DFT results

According to r²SCAN+rVV10 shifted to the HSE06 gap, BaSn2Te3 (space group C2/c, no. 15) has a refractive index nb at 589 nm of 4.02, a refractive index along the c axis at 589 nm of 5.47 and a refractive index along a* (λ = 589 nm) of 5.31.
At the r²SCAN shifted to the HSE06 gap + spin-orbit coupling level, Ba2HgSb2 (space group Cmc21) shows a theoretical onset energy in excess of the band gap Eg of 0.14 eV, a threshold energy for direct absorption of 10 per micrometer of 1.65 eV, an optical absorption coefficient for vertical transitions at a wavelength of 589 nm of 30 per μm and a photovoltaic efficiency limit of a 0.5 μm film from direct optical transitions of 10.1 %.
According to r²SCAN, Zr3Pd2Al7 (space group R-3m, no. 166) has a real part of the dielectric function at 633 nm of 4.3 and an imaginary part of the dielectric constant at a wavelength of 633 nm of 23.
According to r²SCAN, CaMg2Cu2Sn2 (space group R-3m, no. 166) has a Cu 3d PDOS per atom integrated over occupied states of 9.8, a barycentre of the filled part of the Cu 3d band referenced to the Fermi energy of -3.24 eV, a Sn 5s PDOS per atom integrated over occupied states of 1.6, a barycentre of the filled part of the Sn 5s band referenced to the Fermi energy of -7.84 eV, a Sn 5p PDOS per atom integrated over occupied states of 4.1 and a barycentre of the filled part of the Sn 5p band referenced to the Fermi energy of -2.68 eV.
According to r²SCAN, CuGa8 (space group I4/mmm, no. 139) has an E_form of 0.13 eV per atom.
At the r²SCAN level, Mg4NiPd2 (space group R-3m, no. 166) shows an average volume of magnesium atoms by Bader partitioning of 6.6 Å^3, an average volume of nickel atoms by Bader partitioning of 20.7 Å^3 and an average volume of palladium atoms by Bader partitioning of 36.4 Å^3.
According to r²SCAN+rVV10, K(O2)4 (space group P1, no. 1) has a conduction-band mass along the layers of 2.8 m₀, an electron DOS mass mde of 6.0 m₀, a conduction-band effective DOS at 300 K of 3.7e+20 per cm³, an energy of the next same-spin conduction band above the lowest conduction band of 0.25 eV, an energy of the opposite-spin conduction band minimum above the CBM of 0.16 eV and a mh* of 2.6 m₀.
At the r²SCAN level, TiV5Au2 (space group P-4m2, no. 115) shows a reflectance (λ = 450 nm) of 57 %, a reflectance (λ = 550 nm) of 61 %, a reflectance (λ = 633 nm) of 62 % and a reflectance (λ = 650 nm) of 62 %.
At the r²SCAN level, Ti5Nb5As6 (space group Amm2, no. 38) shows an unscreened free-carrier plasma energy ħω_p of 1.65 eV, a lowest bare plasma energy over all polarisations of 1.59 eV, a lowest plasmon energy ħω_pl of 20.39 eV, a negative of the ratio of the real to the imaginary part of the permittivity at 633 nm of 0.05, a solar-weighted absorptance of an optically thick sample of 41 % and a T_lum (film thickness 10 nm) of 20 %.
At the r²SCAN shifted to the HSE06 gap level, Li2PbRuF8 (space group C2/m) shows a theoretical onset energy in excess of the band gap Eg of 0.12 eV, a threshold energy for direct absorption of 10 per micrometer of 6.19 eV, an optical absorption coefficient for vertical transitions at a wavelength of 589 nm of 0.00 per μm and a photovoltaic efficiency limit of a 0.5 μm film from direct optical transitions of 1.9 %.
At the r²SCAN+rVV10 level, Sn4BiSbTe2 (space group P2/m) shows a ρλ figure of merit along the worst transport axis of 12.4 ×10⁻¹⁶ Ω m².
According to r²SCAN, Sc3CO2 (space group Immm, no. 71) has a real part of the dielectric function at 633 nm of 1.9 and an imaginary part of the dielectric constant at a wavelength of 633 nm of 1.1.
According to r²SCAN, Sc4MgRh5 (space group P4/mmm, no. 123) has an E_form of -0.99 eV per atom.
According to r²SCAN shifted to the HSE06 gap, ZnTeO4 (space group P2/c, no. 13) has a threshold energy for direct absorption of 1 per micrometer of 3.27 eV, a theoretical onset energy in excess of the band gap Eg of 0.56 eV, a threshold energy for direct absorption of 10 per micrometer of 4.22 eV, an optical absorption coefficient for vertical transitions at a wavelength of 589 nm of 0.00 per μm and a photovoltaic efficiency limit of a 0.5 μm film from direct optical transitions of 2.1 %.
At the r²SCAN level, CoRu5Ir6 (space group Immm, no. 71) shows a Co 3d partial density of states at the Fermi level per eV per Co atom of 1.28, a Ru 4d partial density of states at the Fermi level per eV per Ru atom of 0.95 and an Ir 5d partial density of states at the Fermi level per eV per Ir atom of 0.65.
According to r²SCAN, Ba2Ag3Au (space group Fmmm) has a bandwidth of hyperbolic dispersion of 0.00 eV and a mean imaginary dielectric constant ε₂ due to interband transitions at wavelengths of 800 to 2500 nm of 19.
At the r²SCAN+rVV10 level, AuAsO2 (space group C2) shows an Au 5d PDOS per atom integrated over occupied states of 9.5, an occupied Au 5d band centre relative to the VBM of -3.48 eV, an As 4s PDOS per atom integrated over occupied states of 1.0, an occupied As 4s band centre relative to the VBM of -10.43 eV, an As 4p PDOS per atom integrated over occupied states of 1.7 and an occupied As 4p band centre relative to the VBM of -6.25 eV.
At the HSE level, C14H14O2 (space group P-1) shows a theoretical band gap of 4.81 eV.
At the r²SCAN shifted to the HSE06 gap level, BaMg2MnH8 (space group P-3m1, no. 164) shows a static index of refraction (electronic only) of 1.97, an electronic contribution to the dielectric constant of 3.87, a refractive index n (λ = 589 nm) of 2.03, a zero-frequency electronic birefringence Δn(0) of 0.014, a refractive-index anisotropy at 589 nm of 0.026 and a νd of 20.
According to r²SCAN, TlCeCuS3 (space group Cmcm, no. 63) has a hole effective mass along a of 1.1 m₀, a mh* (∥ b) of 2.7 m₀ and a hole eff. mass (c direction) of 6.1 m₀.
At the r²SCAN+rVV10 level, NiAsTe4 (space group P2/m, no. 10) shows a mean imaginary dielectric constant ε₂ due to interband transitions at wavelengths of 800 to 2500 nm of 38.
At the r²SCAN level, LiAgGeF6 (space group P-31c) shows a distance to the convex hull of 7 meV atom⁻¹, a crystal binding energy relative to isolated atoms of 4.02 eV per atom and a ρ of 4.29 g/cm^3.
According to r²SCAN+rVV10, PNF2 (space group Cmc2_1, no. 36) has a zz component of the F electric-field-gradient tensor in its principal axis system of 17.3 ×10²¹ V/m² and an asymmetry parameter of the electric field gradient at F of 0.02.
According to r²SCAN+rVV10 shifted to the HSE06 gap, Cs2NaCl3 (space group Cmcm, no. 63) has a static index of refraction (electronic only) of 1.60, an electronic contribution to the dielectric constant of 2.57, a refractive index n (λ = 589 nm) of 1.62, a zero-frequency electronic birefringence Δn(0) of 0.010, a refractive-index anisotropy at 589 nm of 0.011 and a νd of 48.
At the r²SCAN level, HfP2O7 (space group P-1, no. 2) shows a Hf 5d PDOS per atom integrated over occupied states of 1.7, an occupied Hf 5d band centre relative to the VBM of -3.78 eV, a P 3p PDOS per atom integrated over occupied states of 1.1, an occupied P 3p band centre relative to the VBM of -5.12 eV, an O 2p PDOS per atom integrated over occupied states of 5.0 and an occupied O 2p band centre relative to the VBM of -2.67 eV.
At the r²SCAN level, BaCuAuGe2 (space group I-4m2, no. 119) shows a Ge 4s PDOS per atom integrated over occupied states of 1.6, a barycentre of the filled part of the Ge 4s band referenced to the Fermi energy of -8.38 eV, a Ge 4p PDOS per atom integrated over occupied states of 3.3 and a barycentre of the filled part of the Ge 4p band referenced to the Fermi energy of -2.77 eV.
According to r²SCAN, SrPt2Ga2 (space group I4/mmm, no. 139) has a Pt 5d PDOS per atom integrated over occupied states of 9.0, a barycentre of the filled part of the Pt 5d band referenced to the Fermi energy of -3.77 eV, a Ga 4s PDOS per atom integrated over occupied states of 1.3, a barycentre of the filled part of the Ga 4s band referenced to the Fermi energy of -6.91 eV, a Ga 4p PDOS per atom integrated over occupied states of 2.4 and a barycentre of the filled part of the Ga 4p band referenced to the Fermi energy of -3.31 eV.
At the r²SCAN level, VW3Mo8 (space group Immm) shows an absorption cross section per unit volume of a small sphere in water from 400 to 700 nm of 9.5 μm²/μm³ and an absorption cross section per unit volume of a small sphere in water from 700 to 1350 nm of 4.3 μm²/μm³.
At the r²SCAN level, YBiMg2O6 (space group R3, no. 146) shows an electron DOS mass mde of 0.57 m₀, a conduction-band effective DOS at 300 K of 1.1e+19 per cm³, an energy separation to the next conduction band of 4.35 eV, a mh* of 6.8 m₀, a density-of-states mass md* for holes of 20 m₀ and a VB effective density of states at 300 K of 2.3e+21 per cm³.
According to r²SCAN, Hf5ZrN6 (space group C2/m, no. 12) has an interband part of Im ε(ω) at a photon energy of 0.5 eV of 62, an interband part of Im ε(ω) at a photon energy of 0.75 eV of 15, an interband part of Im ε(ω) at a photon energy of 1 eV of 6.2, an interband part of Im ε(ω) at a photon energy of 1.25 eV of 3.2, an interband part of Im ε(ω) at a photon energy of 1.5 eV of 1.9 and an interband part of Im ε(ω) at a photon energy of 2 eV of 0.93.
According to r²SCAN+rVV10, C4H10Hg2O6P2 (space group P21/c) has an average Bader charge of Hg of 0.69 e, an average Bader charge of H of 0.15 e, an average Bader charge of C of -0.32 e, an average Bader charge of P of 3.66 e and an average Bader charge of O of -1.49 e.
According to r²SCAN, Zr5Au3B (space group P6_3/mcm, no. 193) has a ρλ figure of merit along the worst transport axis of 44.8 ×10⁻¹⁶ Ω m².